First-principles data

According to DFT (r2SCAN), Os2PrSi2 (No. 139) has a n(Pr 5d) per atom summed over filled states of 2.2, a barycentre of the filled part of the Pr 5d band referenced to the Fermi energy of -2.83 eV, a n(Os 5d) per atom summed over filled states of 7.2, a barycentre of the filled part of the Os 5d band referenced to the Fermi energy of -2.63 eV, a n(Si 3p) per atom summed over filled states of 2.8 and a barycentre of the filled part of the Si 3p band referenced to the Fermi energy of -3.78 eV.

According to DFT (r2SCAN), LiGaGe-type ZnLiSb has a theoretical min. direct gap (incl. SOC) of 0.63 eV.

According to r2SCAN+rVV10, C9H11Br2NO2 (No. 2) has an electron effective mass mn* (density of states) of 4.8 m_0, an effective DOS Nc (T = 300 K) of 2.6e+20 per cm³, a splitting between the lowest and second-lowest conduction bands of 0.24 eV, an effective mass (holes) of 13 m_0, a valence band DOS mass of 9.9 m_0 and an effective valence band density of states (300 K) of 7.8e+20 per cm³.

According to DFT (r2SCAN), SnCa4Sb (No. 123) has an average Bader volume per Ca atom of 17.8 Å^3, an average Bader volume per Sn atom of 71.0 Å^3 and an average Bader volume per Sb atom of 65.5 Å^3.

At the DFT (r2SCAN) level, Ga2Au7Sr2 (No. 12) shows a theoretical band-gap energy (incl. SOC) of 0.00 eV.

At the DFT (r2SCAN) level, Cu2As (P4/nmm) shows an incompressibility of 120 GPa.

At the DFT (r2SCAN) level, ordered W0.5Mo0.5B (No. 109) shows a heat of formation of -0.5 eV atom⁻¹.

According to DFT (r2SCAN), Sn4MnMg (No. 140) has an electric field gradient Vzz at Mg of -1.11 ×10²¹ V/m², a Mg quadrupolar asymmetry parameter ηQ of 0.00, an absolute value of eQV_zz/h at the magnesium nucleus of 5.36 MHz, a Mg NQR frequency ν_NQR (highest line) of 1.61 MHz, an electric field gradient Vzz at Mn of 1.54 ×10²¹ V/m² and a Mn quadrupolar asymmetry parameter ηQ of 0.00.

According to r2SCAN+U+rVV10 shifted to the HSE06 gap, CoRb2CsCl5 (No. 140) has a RI at 589 nm (polarization ⊥ c) of 1.65 and a real part of the refractive index for E ∥ c at 589 nm of 1.67.

According to DFT (r2SCAN), Cs2B4O5(OH)4·H2O (P-1) has a r2SCAN band gap without spin-orbit coupling of 5.79 eV.

According to DFT (r2SCAN), Ga2Pd8As (No. 12) has an absorptive part ε2 of the interband dielectric function averaged from 800 to 2500 nm of 39.

According to hybrid DFT (HSE06), GaAsO4 (No. 109) has a theoretical VBM–CBM gap of 2.4 eV.

At the DFT (r2SCAN) level, Co4HoB4 (No. 137) shows a n(Ho 5d) per atom summed over filled states of 2.2, a barycentre of the filled part of the Ho 5d band referenced to the Fermi energy of -3.87 eV, a n(Co 3d) per atom summed over filled states of 7.8, a barycentre of the filled part of the Co 3d band referenced to the Fermi energy of -2.46 eV, a n(B 2p) per atom summed over filled states of 2.6 and a barycentre of the filled part of the B 2p band referenced to the Fermi energy of -4.60 eV.

According to DFT (r2SCAN), Cs2KBO3 (C2) has an electric field gradient Vzz at K of 4.76 ×10²¹ V/m², a K quadrupolar asymmetry parameter ηQ of 0.66, an absolute value of eQV_zz/h at the potassium nucleus of 6.94 MHz, a K NQR frequency ν_NQR (highest line) of 3.71 MHz, an electric field gradient Vzz at B of 2.56 ×10²¹ V/m² and a B quadrupolar asymmetry parameter ηQ of 0.04.

According to DFT (r2SCAN), Fe4Mn2Cr (No. 1) has a density of states at the Fermi energy of 0.54 per eV per atom.

According to hybrid DFT (HSE06), C3H7ClN6 (C2/m) has a theoretical smallest direct gap of 5.39 eV and a theoretical band-gap energy (incl. SOC) of 5.33 eV.

According to DFT (r2SCAN), Ag3Au3Zn10 (P-62m) has a hyperbolic bandwidth of 0.00 eV and an absorptive part ε2 of the interband dielectric function averaged from 800 to 2500 nm of 76.

According to DFT (r2SCAN), CePd2Si (Pnma) has an electric field gradient Vzz at Pd of 8.86 ×10²¹ V/m², a Pd quadrupolar asymmetry parameter ηQ of 0.94, an absolute value of eQV_zz/h at the palladium nucleus of 141 MHz, a Pd NQR frequency ν_NQR (highest line) of 37.7 MHz, an electric field gradient Vzz at Si of -1.84 ×10²¹ V/m² and a Si quadrupolar asymmetry parameter ηQ of 0.96.

According to DFT (r2SCAN), AlYLaGe (No. 38) has a lightness in the CIE L*a*b* color space of 73, an a* (CIELAB colour) of 1, a b* value of -3 and a CIELAB chroma of 3.

At the DFT (r2SCAN) level, RhSc3Y (No. 59) shows an incompressibility of 61 GPa.

According to r2SCAN+U, CrRhSbO6 (P42nm) has an effective valence band density of states (300 K) of 2e+20 per cm³, an energy separation to the next valence band of the same spin of 0.00 eV and an energy offset to the valence-band maximum of the other spin channel of 0.43 eV.

According to DFT (r2SCAN), Sn4Pd3IrBa2 (No. 115) has an ε1 at 633 nm of -7.0 and an imaginary dielectric function ε2(633 nm) of 12.

According to DFT (r2SCAN), BaSn2O3 (C2/c) has a modulus of rigidity of 18.2 GPa, a modulus of elasticity of 48.0 GPa, a Poisson's ratio σ of 0.32, a volumetric mass density of 5.59 g/cm^3, a bulk modulus of elasticity of 42.5 GPa and a universal anisotropy index A^U of 0.59.

According to hybrid DFT (HSE06), La6Ge2SiTe3 (C2/m) has a theoretical band-gap energy (incl. SOC) of 0.00 eV.

At the r2SCAN+U+rVV10 level, Mn2Rb3I2Br5 (No. 139) shows a hole eff. mass (ab plane) of 3.4 m_0 and a mh* along c of 1.7 m_0.

At the DFT (r2SCAN) level, Ni3PtZn4 (Pmmm) shows an elastic constant C11 of 209 GPa, an elastic constant C12 of 159 GPa, an elastic constant C13 of 157 GPa, an elastic constant C22 of 254 GPa, an elastic constant C23 of 119 GPa and an elastic constant C33 of 246 GPa.

According to DFT (r2SCAN), Al4NiHo (No. 63) has a bare Drude plasma energy of 4.40 eV, a lowest of the three principal unscreened plasma energies of 2.91 eV, a lowest plasmon energy ħω_pl of 15.90 eV, an opaque-surface solar absorptance α_sol of 39 %, a visible light transmission (VLT) through a 10 nm film of 18 % and a hyperbolic bandwidth of 0.00 eV.

At the DFT (r2SCAN) level, IrLiNaF6 (No. 163) shows a net magnetization of 0.10 T.

According to r2SCAN+U, Lu2CuS2O14Te2 (No. 2) has a magnitude of the Cu spin magnetic moment with spin-orbit coupling of 0.73 Bohr magnetons.

According to DFT (r2SCAN), AgMoO6As (No. 19) has an energy spacing of the two uppermost valence bands of 0.00 eV.

According to r2SCAN+rVV10, TlIn2TaCl8 (P-1) has an electric field gradient Vzz at Ta of -12.2 ×10²¹ V/m², a Ta quadrupolar asymmetry parameter ηQ of 0.53, an absolute value of eQV_zz/h at the tantalum nucleus of 934 MHz and a Ta NQR frequency ν_NQR (highest line) of 194 MHz.

At the r2SCAN+U shifted to the HSE06 gap level, MgVAs2O7 (P21/c) shows a RI (long-wavelength limit) of 1.89, an electronic contribution to the dielectric constant of 3.56, a n at 589 nm of 1.93, a Δn(λ → ∞) of 0.065, a birefringence at 589 nm of 0.074 and an Abbe number Vd of 30.